First-principles data

We ran LDA on a Ru-for-Ti substitution in β-TiCl₃ (substituted fraction x = 1/6) (remark: doubtful: it includes the strain energy of another functional's geometry) and found that its substitution energy is 3.94 eV.
When a P-for-C substitution (site 1 of 3) in Nb₂CN (Pm, No. 6) (substituted fraction x = 1/6) is calculated with PBEsol, the substitution energy is 1.51 eV.
We ran LDA on a Br-for-Te substitution in ZnHgSeTe (P3m1, No. 156) (substituted fraction x = 1/9) (remark: doubtful: it includes the strain energy of another functional's geometry) and found that its substitution energy is -0.40 eV.
When a P-for-Si substitution (next to 1 Si and 3 Sn) in SiSn (P3m1, No. 156) (substituted fraction x = 1/12) is calculated with PBEsol, the substitution energy is 0.06 eV.
When a Br-for-Se substitution (site 1 of 2) in Mo₂SSe₂Te (P3m1, No. 156) (substituted fraction x = 1/8) is calculated with MACE-MPA-0 (machine-learned potential) (remark: doubtful: it includes the strain energy of another functional's geometry), the substitution energy is 0.67 eV.
When P substituting for Se in NbWSe2Te2 (P-6m2) (1 in 8) is calculated with PET-OMAD-S (machine-learned potential) (remark: doubtful: it includes the strain energy of another functional's geometry), the substitution energy is 0.82 eV.
We ran PBE on a W-for-Ta substitution in lithium tantalum niobium oxide (Li₂TaNbO₆) (R3, No. 146) (substituted fraction x = 1/4) (remark: doubtful: it includes the strain energy of another functional's geometry) and found that its substitution energy is 3.15 eV.
We ran PBE on a F-for-O substitution (next to 1 Ti) in barium lead titanium oxide (BaPbTi₂O₆) (I4mm, No. 107) (substituted fraction x = 1/18) and found that its substitution energy is -0.19 eV.